Calculated properties

compound, symmetry, functional, remark, result
RhPd5Pt6, "Immm, No. 71", r²SCAN, -, Dsw 556 meV Å²; micromagnetic exchange constant 6.6 pJ/m
rhombohedral Bi2Te2Se(0001)/tetragonal CsAgO(110) interface, -, r2SCAN+rVV10 with HSE06 band edges, this method missed its lab check, valence-band offset (Bi2Te2Se minus CsAgO) -0.07 eV; conduction-band offset (Bi2Te2Se minus CsAgO) -2.57 eV